Relaxed structures from a DFT study of an O vacancy near the interface of amorphous Al2O3 on β-Ga2O3(-201)

They can include metastable forms and reference structures, such as a clean host or a free molecule. Learned potentials proposed many of the starting structures, and made any amorphous part.

A periodic cell (Al96Ga120O323, charge +1, net moment 1 μB), relaxed in HSE06:
539
Lattice="10.9108 10.5813 0 -10.2616 10.5813 0 0 0 25.3893" pbc="T T T"
Al 0.447 9.941 0.033
Al 0.773 20.539 0.015
Ga -4.627 8.697 0.124
Ga 5.96 8.696 0.111
Ga 3.665 6.666 0.219
Ga 3.983 17.252 0.215
Ga -0.721 2.266 0.345
Ga 1.676 4.245 0.437
Ga -2.443 10.736 0.421
Ga 8.143 10.741 0.411
Ga -0.399 12.832 0.361
Ga 1.99 14.823 0.459
O 3.364 4.864 0.814
O -5.155 6.954 0.769
O 5.438 6.954 0.763
O 3.679 15.449 0.816
O -2.99 9.087 1.03
O 7.599 9.089 1.015
O 0.976 2.678 1.071
O 0.392 5.527 1.068
O -5.832 9.963 1.103
O 4.757 9.965 1.103
O 1.295 13.254 1.089
O 0.704 16.108 1.068
O -2.202 6.143 1.169
O -0.681 11.052 1.179
O 9.908 11.058 1.16
O -6.386 12.5 1.238
O -4.064 14.607 1.158
O 6.52 14.613 1.175
O -1.881 16.728 1.161
O 2.605 7.7 1.291
O -0.107 8.499 1.318
O -8.75 10.439 1.312
O 1.837 10.433 1.324
O -3.62 12.025 1.262
O 6.973 12.029 1.266
O 4.197 12.498 1.251
O 2.924 18.286 1.288
O 0.215 19.086 1.303
O -1.788 3.394 1.407
O -1.457 13.975 1.409
Ga -4.149 5.899 2.011
Ga -3.818 16.48 2.006
Ga -5.932 14.353 2.08
Ga 4.652 14.355 2.081
Ga 1.032 7.196 2.25
Ga -1.905 8.035 2.185
Ga -7.381 9.288 2.159
Ga 3.208 9.284 2.164
Ga -8.196 12.193 2.227
Ga 2.391 12.188 2.238
Ga 1.352 17.784 2.245
Ga -1.582 18.62 2.175
Ga -5.201 11.383 2.413
Ga 5.386 11.384 2.42
Ga -1.218 4.955 2.478
Ga -3.001 13.49 2.477
Ga 7.586 13.491 2.49
Ga -0.891 15.538 2.469
Ga 0.25 10.114 2.632
Ga 0.573 20.701 2.617
O 2.75 3.223 3.149
O 4.927 5.324 3.109
O -3.482 7.371 3.139
O 7.106 7.375 3.135
O 5.248 15.905 3.114
O 3.074 13.806 3.152
O -0.698 6.72 3.265
O -6.953 10.976 3.296
O 3.635 10.972 3.303
O -4.764 13.114 3.334
O 5.825 13.11 3.34
O -0.375 17.307 3.257
O -2.921 4.64 3.369
O 2.068 6.038 3.432
O -6.307 8.196 3.416
O 4.282 8.194 3.419
O 1.478 8.837 3.414
O -1.341 9.459 3.448
O 9.247 9.463 3.437
O -2.599 15.225 3.358
O 2.388 16.621 3.427
O 1.799 19.423 3.405
O 0.613 1.088 3.473
O -4.139 10.263 3.509
O 6.45 10.263 3.509
O 0.938 11.667 3.484
O -0.071 3.935 3.567
O -1.945 12.355 3.6
O 8.645 12.355 3.603
O 0.25 14.519 3.567
Ga 3.779 6.503 3.955
Ga -4.608 8.543 4.008
Ga 5.981 8.543 4.01
Ga 4.099 17.087 3.951
Ga -0.583 2.273 4.149
Ga 1.651 4.365 4.067
Ga -0.262 12.855 4.147
Ga 1.973 14.949 4.065
Ga -2.476 10.692 4.154
Ga 8.113 10.691 4.153
Ga -0.82 6.874 5.137
Ga -0.498 17.457 5.129
Ga -3.013 4.76 5.215
Ga -7.059 11.097 5.154
Ga 3.529 11.093 5.16
Ga -4.874 13.224 5.194
Ga 5.714 13.22 5.198
Ga -2.692 15.343 5.207
Ga 1.713 19.532 5.245
Ga 1.391 8.946 5.254
O -1.311 5.201 5.733
O 0.86 7.272 5.744
O -7.512 9.428 5.745
O -5.359 11.536 5.715
O 5.228 11.534 5.719
O -0.989 15.785 5.726
O 1.183 17.857 5.736
O 3.076 9.425 5.752
O -3.18 13.659 5.751
O 7.407 13.657 5.757
O 1.505 4.481 5.935
O 3.679 6.598 5.865
O -4.713 8.7 5.895
O 5.873 8.702 5.896
O 1.83 15.061 5.931
O 4.003 17.179 5.86
O -0.705 2.386 6
O -4.16 5.949 5.961
O -1.962 8.043 5.961
O 0.221 10.153 5.999
O -2.566 10.832 5.997
O 8.02 10.834 5.996
O -8.186 12.288 5.973
O 2.401 12.283 5.978
O -0.38 12.965 5.998
O -6.023 14.413 5.953
O 4.565 14.41 5.952
O -3.839 16.533 5.957
O -1.639 18.628 5.955
O 0.545 20.74 5.992
Ga 4.862 5.378 6.943
Ga -6.476 8.345 6.934
Ga 4.108 8.345 6.943
Ga 5.189 15.956 6.939
Ga 0.514 1.132 6.982
Ga 2.69 3.248 6.973
Ga -0.287 4.139 6.992
Ga 1.909 6.227 6.96
Ga -3.522 7.482 6.958
Ga 7.062 7.484 6.954
Ga -1.344 9.58 6.988
Ga 9.241 9.585 6.98
Ga -4.321 10.478 6.972
Ga 6.264 10.477 6.974
Ga 0.838 11.709 6.986
Ga -2.147 12.604 7.014
Ga 8.44 12.604 7.017
Ga 3.016 13.826 6.969
Ga 0.036 14.718 6.985
Ga 2.235 16.808 6.95
O 2.858 18.361 7.941
O 0.927 2.899 7.998
O -1.848 3.569 8.016
O 3.115 5.022 7.992
O 0.356 5.657 8.005
O -5.3 7.119 7.974
O 5.287 7.123 7.979
O 2.533 7.778 7.952
O -3.119 9.223 7.992
O 7.467 9.226 7.99
O -5.865 9.889 7.967
O 4.723 9.889 7.975
O -0.938 11.354 8.007
O 9.65 11.357 8.006
O -3.71 12.024 7.998
O 6.879 12.021 8.005
O 1.253 13.478 7.994
O -1.525 14.153 8.007
O 3.443 15.598 7.979
O 0.68 16.24 7.991
O -2.493 6.418 8.228
O -0.309 8.516 8.233
O -8.711 10.647 8.221
O 1.875 10.641 8.228
O -6.53 12.77 8.214
O 4.058 12.768 8.216
O -4.36 14.9 8.219
O 6.226 14.896 8.222
O -2.171 17.004 8.22
O 0.015 19.105 8.221
Ga -3.001 4.756 8.807
Ga -0.799 6.84 8.8
Ga 1.391 8.955 8.774
Ga -7.01 11.083 8.753
Ga 3.574 11.083 8.76
Ga -4.848 13.224 8.784
Ga 5.74 13.221 8.79
Ga -2.675 15.34 8.8
Ga -0.475 17.428 8.777
Ga 1.716 19.541 8.754
Ga -5.384 7.229 9.838
Ga 5.193 7.241 9.844
Ga 7.366 9.351 9.848
Ga 3.339 15.703 9.844
Ga 0.81 3.034 9.855
Ga 3.002 5.141 9.86
Ga -3.215 9.342 9.854
Ga -1.045 11.471 9.862
Ga 9.542 11.482 9.858
Ga 1.139 13.601 9.851
O 0.324 1.35 10.416
O 2.509 3.459 10.409
O 4.693 5.578 10.438
O -3.703 7.667 10.429
O 6.881 7.677 10.43
O -1.53 9.791 10.42
O 9.053 9.802 10.416
O 0.649 11.922 10.411
O 2.837 14.031 10.407
O 5.02 16.149 10.434
O -6.546 8.418 10.614
O 4.024 8.422 10.619
O 1.273 9.072 10.637
O -4.373 10.55 10.615
O 6.214 10.552 10.63
O -7.115 11.2 10.618
O 3.47 11.205 10.627
O -2.198 12.671 10.641
O -0.023 14.792 10.632
O 2.185 16.891 10.636
O -0.57 17.558 10.649
O 1.605 19.659 10.619
O -0.343 4.222 10.65
O -3.093 4.873 10.681
O 1.849 6.321 10.675
O -0.904 6.964 10.673
O 8.393 12.672 10.659
O -4.943 13.338 10.652
O 5.646 13.335 10.659
O -2.765 15.461 10.672
Ga -5.919 9.967 11.614
Ga 4.653 9.968 11.616
Ga -8.88 10.842 11.614
Ga 1.691 10.846 11.631
Ga -3.757 12.09 11.637
Ga 6.825 12.093 11.649
Ga 0.615 16.316 11.644
Ga 2.817 18.427 11.619
Ga -0.154 19.306 11.64
Ga -1.896 3.646 11.662
Ga 0.28 5.753 11.693
Ga -2.678 6.613 11.724
Ga 2.473 7.859 11.658
Ga -0.487 8.72 11.671
Ga -6.701 12.979 11.653
Ga 3.877 12.971 11.665
Ga -1.576 14.218 11.653
Ga -4.539 15.099 11.707
Ga 6.047 15.093 11.71
Ga -2.344 17.198 11.704
O 0.131 10.275 12.628
O -8.248 12.37 12.63
O 2.323 12.38 12.636
O 0.463 20.85 12.626
O -4.252 6.053 12.704
O -2.047 8.16 12.668
O -7.69 9.594 12.657
O 2.887 9.599 12.668
O -5.505 11.743 12.707
O 5.082 11.742 12.728
O -3.309 13.87 12.733
O -6.114 14.53 12.658
O 4.476 14.518 12.66
O -3.912 16.64 12.708
O 1.071 18.079 12.718
O -1.701 18.749 12.669
O -1.462 5.38 12.806
O 0.691 7.519 12.791
O -4.892 8.902 12.84
O 5.682 8.896 12.825
O -2.727 11.015 12.843
O -0.535 13.154 12.845
O 7.277 13.86 12.755
O -1.118 16.001 12.769
O -0.85 2.586 12.855
O 1.319 4.672 12.864
O 7.863 11.022 12.859
O 1.641 15.251 12.852
O 3.8 17.409 12.947
O 3.475 6.837 12.952
Ga -1.029 11.472 13.35
Ga 9.566 11.483 13.329
Ga 0.858 2.988 13.37
Ga -3.206 9.34 13.415
Ga 7.365 9.338 13.38
Ga 1.162 13.572 13.393
Ga 3.318 15.705 13.444
Ga 2.99 5.14 13.453
Ga -5.413 7.259 13.459
Ga 5.173 7.256 13.456
Al -7.756 9.731 14.419
Al 2.791 9.724 14.435
Al -5.553 11.782 14.505
Al 5.018 11.774 14.531
Al -3.344 13.947 14.527
Al 7.222 13.919 14.544
Al 1.044 18.127 14.493
Al -1.433 5.448 14.629
Al 0.561 7.626 14.603
Al -1.104 16.087 14.583
O -6.114 10.155 14.939
O 4.449 10.142 14.951
O -3.934 12.329 14.994
O 6.656 12.301 15.046
O 0.202 5.953 15.127
O -8.933 10.821 15.142
O 1.625 10.819 15.146
O -1.7 14.473 15.072
O 0.542 16.546 15.103
O 2.554 18.799 15.145
O 0.8 2.888 15.206
O -2.039 3.811 15.176
O 2.161 8.23 15.162
O 7.211 9.447 15.218
O -1.162 11.556 15.188
O 9.474 11.613 15.18
O 1.083 13.494 15.225
O -4.57 15.089 15.202
O 6.01 15.078 15.212
O 2.907 5.038 15.263
O -2.559 6.632 15.333
O 5.345 7.343 15.307
O -5.229 7.357 15.307
O -3.303 9.471 15.258
O 3.217 15.617 15.257
O -2.225 17.279 15.332
O -0.594 8.742 15.409
O -6.688 12.885 15.352
O 3.87 12.872 15.365
Al -4.147 6.046 15.914
Al -3.823 16.619 15.901
Al -8.325 12.291 15.991
Al 2.19 12.279 16.014
Al 7.659 11.129 16.118
Al -2.929 11.25 16.115
Al -6.173 14.477 16.104
Al 4.385 14.466 16.1
Al -0.826 2.709 16.18
Al -4.995 9.04 16.163
Al 5.527 9.03 16.151
Al -0.078 10.349 16.177
Al 10.582 10.424 16.168
Al -0.603 13.313 16.215
Al 1.397 5.162 16.449
Al -2.118 8.285 16.434
Al 8.341 8.209 16.515
Al 1.696 15.717 16.454
O 8.958 9.888 16.882
Al 2.332 8.312 16.966
Al 2.695 18.874 16.961
O 0.138 1.376 17.135
O 6.003 10.649 17.097
O -4.594 10.697 17.058
O 0.451 11.954 17.122
O -2.275 12.85 17.054
O -0.062 4.144 17.175
O -6.614 9.037 17.25
O -1.856 10.204 17.241
O 0.221 14.755 17.189
O -3.824 8.066 17.343
O 3.946 9.036 17.255
O 8.237 12.534 17.299
O 1.83 17.363 17.333
O 2.681 4.179 17.426
O -3.675 5.231 17.402
O 1.509 6.782 17.352
O 6.713 8.067 17.358
O 2.97 14.756 17.427
O -3.329 15.836 17.387
O 1.398 20.041 17.388
O 1.039 9.457 17.457
O -7.625 11.601 17.532
O 2.943 11.596 17.547
O -1.276 7.18 17.708
O -5.152 14.107 17.669
O 5.391 14.114 17.663
O -0.953 17.736 17.688
Al -6.137 10.706 17.914
Al 4.429 10.702 17.935
Al -3.281 13.978 18.083
Al 7.24 13.999 18.106
Al -9.144 10.997 18.276
Al 1.41 11.004 18.289
Al -2.385 5.938 18.359
Al -2.079 16.526 18.387
Al 3.831 4.131 18.73
Al 0.326 7.42 18.698
Al 4.114 14.722 18.732
Al 0.654 17.996 18.689
Al -2.477 11.105 18.824
Al -0.359 4.105 18.905
O -2.116 4.225 18.922
Al 8.03 11.41 18.926
Al -0.061 14.697 18.919
O -1.813 14.847 18.99
Al -3.961 8.261 19.116
Al 6.622 8.343 19.12
O -3.637 12.493 19.158
O 6.832 12.649 19.3
O 0.099 5.744 19.555
O 2.102 7.916 19.625
O 7.563 9.752 19.588
O 0.431 16.338 19.559
O 2.414 18.501 19.601
O 4.179 5.584 19.658
O -3.114 6.787 19.722
O -5.669 8.353 19.708
O 4.919 8.386 19.711
O -3.046 9.621 19.707
O -5.894 11.031 19.66
O 4.663 11.053 19.686
O 4.469 16.16 19.677
O -2.778 17.452 19.717
O 0.472 2.889 19.858
O -0.29 8.585 19.925
O -9.111 10.761 19.941
O -1.137 11.265 19.9
O 9.457 11.346 19.878
O 0.755 13.469 19.871
O 0.028 19.196 19.884
O 1.474 10.764 19.96
O -6.776 13.534 19.998
O 3.756 13.556 20.014
Al 3.613 7.199 20.111
Al 3.92 17.781 20.115
Al -5.044 12.658 20.277
Al 5.417 12.708 20.367
Al 1.942 3.088 20.822
Al -6.18 9.726 20.795
Al 4.387 9.739 20.812
Al 9.05 9.662 20.817
Al 2.212 13.676 20.843
Al 1.536 19.697 20.839
Al -0.053 1.308 20.904
Al 1.219 9.11 20.852
Al -1.537 9.606 20.874
Al 0.242 11.858 20.909
O -4.459 14.313 20.966
O 6.056 14.339 21.052
Al 5.023 5.314 21.341
Al 0.305 5.824 21.307
Al 0.624 16.421 21.31
Al -2.622 6.503 21.406
Al 5.305 15.918 21.388
Al -2.287 17.115 21.393
O 1.655 4.672 21.669
O 1.955 15.26 21.691
O -1.37 5.243 21.836
O -6.52 6.902 21.801
O 4.09 6.884 21.791
O -7.688 9.44 21.753
O 2.897 9.438 21.779
O -1.045 15.846 21.832
O 1.562 1.837 21.948
O -1.954 8.036 21.924
O 0 10.244 21.923
O 10.575 10.266 21.888
O -1.639 18.664 21.895
O 0.889 7.324 22.002
O -4.863 12.068 21.971
O 5.652 12.087 22.031
O 1.873 12.418 21.966
O 1.204 17.932 21.986
O -4.205 6.271 22.083
O 6.4 6.261 22.065
O -5.061 9.341 22.088
O 5.541 9.344 22.074
O -1.1 2.235 22.238
O -0.786 12.799 22.243
O -2.453 10.545 22.33
O 8.116 10.599 22.281
O 4.277 4.423 22.758
Al -5.118 7.673 22.833
Al 5.473 7.669 22.817
Al -4.112 10.664 22.755
Al 6.464 10.682 22.753
Al -4.667 13.727 22.761
Al 5.893 13.762 22.821
O 4.581 15.052 22.841
Al -1.716 3.749 22.915
Al -1.39 14.33 22.9
Al 2.637 4.773 23.169
Al -1.014 11.236 23.222
Al 9.564 11.25 23.2
Al 2.927 15.357 23.2
O -3.411 3.719 23.518
Al -7.494 9.425 23.548
O -3.085 14.287 23.491
Al 3.088 9.424 23.569
Al 1.722 1.733 23.674
Al 0.965 7.379 23.733
Al -1.974 8.309 23.671
Al 2.039 12.309 23.69
Al 1.28 17.978 23.723
Al -1.651 18.9 23.651
O -3.683 7.99 23.989
O 6.907 7.988 23.974
O 2.044 3.421 24.143
O -7.221 11.127 24.095
O 3.361 11.126 24.113
O 2.19 6.148 24.211
O -0.735 7.053 24.24
O -6.337 8.175 24.185
O 4.262 8.18 24.18
O 2.345 13.998 24.163
O 2.482 16.742 24.218
O -0.419 17.646 24.224
O 1.835 19.556 24.248
O 0.223 1.04 24.347
O 1.513 8.957 24.268
O -0.848 4.164 24.414
O -1.183 9.736 24.408
O 9.396 9.75 24.377
O 0.545 11.613 24.366
O -5.003 13.009 24.405
O 5.581 13.022 24.448
O -0.534 14.759 24.4
O -4.404 10.512 24.505
O 6.187 10.516 24.504
O -2.013 12.26 24.684
O 8.573 12.265 24.675
Al -5.785 11.564 25.144
Al -3.454 13.465 25.147
Al 4.801 11.562 25.157
Al 7.141 13.469 25.172
Al -1.011 5.673 25.302
Al -0.692 16.262 25.289
